At the r2SCAN+rVV10 level, the ligand transfer O* + SO2Cl2 → O-SO2Cl* + Cl*, which hands Cl to a top Y atom (originally bonded to 5 O) on bare bixbyite-type Y2O3(111) (1.94 nm² cell) (remark: not checked against measurements; the ligand ends on another atom) shows a reaction energy (from the separated reactants to the product, at the best site found) of -4.51 eV.
At the RPBE//r2SCAN+rVV10 level, the etch step (*Ge)GeHCl2 → *GeH + GeCl2(g) (GeCl2 leaving) on (111) surface of germanium with every outermost atom terminated by a single hydrogen atom (1.25 nm² cell) (remark: r2SCAN+rVV10 missed its lab check on desorption) shows a reaction energy (to the separated products) of 0.25 eV.
According to rev-vdW-DF2, the reaction Al(CH3CH(CH2)CH3)(CH3)* → Al(CH3CH(CH2)CH3)* + CH3* on Al-terminated D023-ZrAl3(110) (remark: this method puts whole depositions too far uphill) has a reaction energy (each species adsorbed separately) of -0.05 eV.
At the rev-vdW-DF2 level, the conversion of C6H6* and O* to OH* and cyclic CCHCHCHCHCH* on iridium (100) (remark: not checked against measurements) shows a reaction energy (each species adsorbed separately) of 0.63 eV.